Computed values

Q: What does harmonic transition-state theory on RPBE//rev-vdW-DF2 give for the reaction Ru(dmbd)(CO)3* → Ru(CH3C(CH2)C(CH2)CH2)(CO)3* + H* on Ru(10-15) precovered with 5.9 O per nm² (1.69 nm² cell, dmbd: 2,3-dimethylbutadiene) (remark: the barrier may be too high, as the path starts above the reactants' lowest state; the layer rearranges into a higher form than its reference, and a lower one may exist; the search may have missed a lower arrangement of the layer; may be too fast, as any rise to the separated fragments isn't counted)?
A: The lg(k_fwd/s⁻¹) at 200 °C is -1.7, the lg(k_fwd/s⁻¹) at 300 °C is 0.8, the lg(k_fwd/s⁻¹) at 400 °C is 2.6 and the log₁₀ of the reaction probability per gas-surface collision at 300 °C, without blocking by the layer is -18.7.

Task: estimate the B3LYP-D4/C-PCM result for the aqueous oxidation of the Si-Si bond of SiH(SiH3)(OH)-SiH3 (a cluster model of silicon) by H2SO5 (3 further explicit waters, etchant at 1 mol/L, its parts already together, multistep oxidation) (remark: this method missed its lab check).
Answer: free energy difference at 25 °C between the two points that fix the ωB97M-V barrier (upper minus lower) 69.9 kJ mol⁻¹

Q: What does DD-PBE0 on HSE06 geometries give for a carbon dopant on a nitrogen site complexed with a missing nitrogen atom in c-BN (charge -1, spin 1/2, about Cs symmetry, nucleus: B with 4 N at 1.55 to 1.57 Å, 4.5 Å from the atom with the most spin)?
A: The ¹¹B Fermi contact term A_iso is 7.55 MHz, the ¹¹B anisotropic hyperfine constant b (A∥ = a + 2b) is 0.85 MHz, the ¹¹B quadrupolar coupling constant CQ is -0.24 MHz and the spin density integrated over the atom's Voronoi cell is 0.006 electrons.

Task: estimate the HSE06-D3//r²SCAN+rVV10 result for acetic acid adsorbed on fluorinated bixbyite Y2O3(111), with 9.3 F per nm² (coverage 0.52 per nm², intact) (remark: not checked against measurements; one of several forms of this termination; at best metastable, as a reacted form is lower in r2SCAN+rVV10).
Answer: adsorption energy, defined as E(adsorbate/surface) − E(surface) − E(free adsorbate) -1.18 eV

Q: What does rev-vdW-DF2//r²SCAN+rVV10 give for the etch step (*Si)3Si(CH3) + HCl(g) → (*Si)3SiCl + CH4(g) (HCl replacing CH3) on Si(111), with one CH3 on each top Si atom (1.15 nm² cell) (remark: not checked against measurements)?
A: The adsorption energy ΔE_ads of the unreacted species (more negative = more strongly bound) is -0.14 eV, the E_rxn (non-interacting products minus non-interacting reactants) is -1.28 eV, the reaction energy from separated reactants to adsorbed products is -1.38 eV and the E_des of the gaseous product is 0.10 eV.

Q: What does optB88-vdW//rev-vdW-DF2 give for NiCl2 on the Al/Ni-terminated (110) surface of NiAl at an initial C2H5 coverage of 5.3 nm⁻² (supercell area of 0.94 nm²) (remark: the same calculation in rev-vdW-DF2 missed its lab check on clean surfaces; the layer rearranges into a lower form than its reference)?
A: The energy of adsorption (negative = exothermic) is -2.60 eV and the ΔΔE_ads vs. clean surface (positive = weaker binding) is 0.49 eV.

Q: What does DFT-HSE06 give for a carbon dopant on a nitrogen site complexed with a sulfur dopant on a nitrogen site in wurtzite AlN (most favourable atomic arrangement for each defect charge) (remark: the pair may not be bound; not checked against measurements)?
A: The change in charged-state formation energy at EF = VBM, q = +2, hydrostatic ΔV/V = -1.5% is 272 meV, the change in charged-state formation energy at EF = VBM, q = +2, hydrostatic ΔV/V = +1.5% is -278 meV, the strain-induced shift in formation energy under -2% in-plane biaxial strain on (001), q = +2, EF = E_VBM is 449 meV, the strain-induced shift in formation energy under +2% in-plane biaxial strain on (001), q = +2, EF = E_VBM is -448 meV, the strain-induced shift in formation energy for the lowest-energy defect orientation, uniaxial stress along [100], -1% strain, q = +2, EF = E_VBM is 58 meV and the strain-induced shift in formation energy for the lowest-energy defect orientation, uniaxial stress along [100], +1% strain, q = +2, EF = E_VBM is -95 meV.

Task: estimate the r²SCAN+rVV10 result for a single Ti adatom at an A step (with a square microfacet) of Os(0001).
Answer: energy at the lower step edge relative to the terrace -1.276 eV

Q: What does DFT-r2SCAN give for an In atom (bonded to 5 O; 3.70 Å from the defect) at interstitial H (charge -1; as H on metal; nearest metals Zn at 1.7 Å, Zn at 1.8 Å, Zn at 1.9 Å, Ga at 3.5 Å and In at 3.5 Å) in amorphous In-Ga-Zn-O (In:Ga:Zn = 2:1:3) (remark: such values missed their lab check, which had only other elements; a learned potential made the glass; usually not the lowest form at this charge; includes a lasting rearrangement of the glass)?
A: The ¹¹⁵In NQCC (C_Q) is 302 MHz and the quadrupolar asymmetry is 0.79.

Q: What does PBEsol on rescaled r²SCAN geometries give for the O-O pair (interstitial O) in Mo (Im-3m) (108-site supercell, 3.87 Å apart, sharing 1 host neighbour, one O beside 4 Mo, one O beside 5 Mo) (remark: not checked against measurements; the interaction reaches far, so further shells and periodic images may matter)?
A: The E_bind (> 0 attractive, < 0 repulsive) is 0.386 eV.

Q: What does DFT-r2SCAN give for Ta at the Σ5 (210)[001] symmetric tilt grain boundary in bcc W (one solute atom per 0.90 nm²) (remark: only its sign was checked against measurements)?
A: The change in ideal work of separation per segregant atom, Rice-Wang thermodynamic model, segregant remaining at its as-fractured site (negative if embrittling) is 0.08 eV and the work of separation with solute minus that without, per area (solute not moved to another surface site after cleavage) is 0.01 J/m^2.

Q: What does DFT-r2SCAN give for a Ga dangling bond with As, As, O back bonds plus an extra Br, near the interface of Al2O3 and cation-terminated In0.5Ga0.5As(001) (0.4 Å from interface 1 into the In0.5Ga0.5As, whose upper (001) face is cation-terminated and abuts Al2O3) (remark: one site in one model; the site was built around H, so may be tight; a lower structure may be missing; not checked against measurements)?
A: The Br binding energy at fixed charge state q = 0 (free-atom reference, positive = bound) is 3.52 eV, the Br BE w.r.t. isolated atom (Fermi level at In0.5Ga0.5As VB maximum, positive = bound) is 2.96 eV, the Br binding energy Eb (free-atom reference, positive if bound, EF at In0.5Ga0.5As midgap) is 3.06 eV and the BE w.r.t. free Br atom (positive = bound, EF at In0.5Ga0.5As CB edge) is 3.15 eV.

Q: What does PBEsol on HSE06 geometries give for Al on Si's site next to Al on Si's site in Si2N2O (Cmc21) (charge -1, spin 1/2, about C1 symmetry, nucleus: Al with 1 O at 1.70 Å and 3 N at 1.81 to 1.87 Å, part of the defect, 1.87 Å from the atom with the most spin)?
A: The ²⁷Al CQ is 5.44 MHz and the spin density integrated over the atom's Voronoi cell is -0.002 electrons.

Q: What does rev-vdW-DF2 give for H2* → 2 H* on the (110) facet of RhAl, Al/Rh-terminated and precovered with 6.9 Cl per nm² (supercell area of 1.01 nm²) (remark: not checked against measurements)?
A: The reaction energy with each species adsorbed separately is -0.29 eV.

Task: estimate the DD-PBE0 on HSE06 geometries result for an iridium dopant on a gallium site in GaInO4Zn (P2/m, monoclinic) (Ga and Zn ordered in rows, charge 0, spin 1, about Cs symmetry, nucleus: Ir with 5 O at 2.02 to 2.10 Å, part of the defect and with the most spin) (remark: transition-metal guests' couplings missed their lab check; the orbital term is left out, and may be large; the isotropic part lacks core polarization).
Answer: anisotropic ¹⁹³Ir hyperfine constant b (A∥ = a + 2b) -22.2 MHz

Q: What does rev-vdW-DF2 give for AlClF2 adsorbed on Al-terminated D023-ZrAl3(110)?
A: The shortest bond between an Al atom of the adsorbate and an Al atom of the surface is 2.81 Å, the nearest-neighbour Al_ads–Zr_surf distance is 2.86 Å, the nearest-neighbour F_ads–Al_surf distance is 1.89 Å, the adsorbate Al–Cl bond length is 2.14 Å and the adsorbate Al–F bond length is 1.84 Å.

Task: estimate the rev-vdW-DF2//r²SCAN+rVV10 result for the etch step (*Ge)(*GeH)GeF2 → the surface without it + GeF2(g) (GeF2 leaving; once the site has reacted with 1 HF) on Ge(110), with one H on each top Ge atom (1.36 nm² cell) (remark: r2SCAN+rVV10 missed its lab check on barriers).
Answer: reaction barrier 1.21 eV and backward barrier from the surface-bound products 0.77 eV

Task: estimate the r²SCAN on r²SCAN+rVV10 geometries result for a C atom (in C3H7O; bonded to H, O and 2 C) of the adsorbed product of the step Ti(OiPr)4 → Ti(OiPr)3* + OiPr* on bare wurtzite ZnO(10-10) surface (surface coverage 0.75 nm⁻²) (remark: the product may have lower forms).
Answer: Q_Bader of C (ground state) 0.52 e, Bader charge on core-ionised C, counting the hole's positive charge -0.59 e and Bader electrons gained by the adsorbate upon core-hole creation (overestimates the charge transfer) 0.19

Q: What does optB88-vdW//rev-vdW-DF2 give for the reaction TiCpCl3* → TiCl3* + (Cp)* on Si-terminated C54-TiSi2(111) precovered with 17.6 Ti per nm² (1.36 nm² cell) (remark: the same calculation in rev-vdW-DF2 missed its lab check on clean surfaces' barriers; the program warned about an electronic state; an adsorbed state may be short-lived; it may split as it lands; DFT didn't follow the whole path)?
A: The activation energy from the adsorbed reactant is 0.70 eV.

Q: What does binary-encounter-Bethe (BEB) theory on G0W0 levels//ωB97X-D3(BJ) give for gaseous Nb(NtBu)Cl3 (name: (tert-butylimido)trichloroniobium) (remark: not checked against measurements)?
A: The total electron impact ionisation cross-section at 100 eV is 27.1 Å², the total electron impact ionisation cross-section at 200 eV is 21.2 Å², the total electron impact ionisation cross-section at 500 eV is 12.3 Å² and the total electron impact ionisation cross-section at 1000 eV is 7.44 Å².

Q: What does RPBE ΔSCF on r²SCAN+rVV10 geometries give for a W atom (in C6O5W; bonded to 6 C, and to Al of the surface) of reacted W(CO)6 (split into C6O5W (on Al) and O (on Al)) on clean Al(111) surface (surface coverage 0.91 nm⁻²) (remark: its lab check passed, but had no case like this; its calibration, in a metal, may not carry over; other products may be lower; less sure for a transition metal in a compound)?
A: The W 4f7/2 binding energy (referenced to the Fermi level, calibrated to one measured line) is 31.36 eV.

Q: What does DFT-HSE06 give for an O vacancy with added 2 H near the interface of SiO2 on the polar faces of 4H-SiC (2.6 Å into the amorphous SiO2 from interface 1, the Si face, (0001), of 4H-SiC against SiO2) (remark: one site in one model; not checked against measurements)?
A: The passivation reaction energy referenced to H2 molecules, with the Fermi level at midgap of 4H-SiC (negative = exothermic) is -0.42 eV.

Q: What does r²SCAN with HSE06 band edges give for a tantalum dopant on a hafnium site in HfO4Zr (P2_1, monoclinic) (ordered alloy, at the chemical-potential limit that minimizes the defect formation energy, μ_Ta = -0.09 eV and μ_Hf = -2.83 eV referenced to the elements) (remark: not checked against measurements)?
A: The formation energy E_f of the defect with charge -4 for a Fermi level at the top of the valence band is 20.90 eV.

Q: What does LAK on r²SCAN geometries give for an In atom (bonded to 6 O; 3.57 Å from the defect) at an O vacancy holding one H (charge +1; as H on metal; the missing O was bonded to 1 In and 2 Ga; nearest metals Ga at 2.0 Å, In at 2.1 Å, Ga at 2.2 Å, Ga at 3.1 Å and In at 3.6 Å) in amorphous In-Ga-Zn-O (In:Ga:Zn = 1:4:1) (remark: such values missed their lab check, which had only other elements; a learned potential made the glass)?
A: The ¹¹⁵In NQCC (C_Q) is 133 MHz.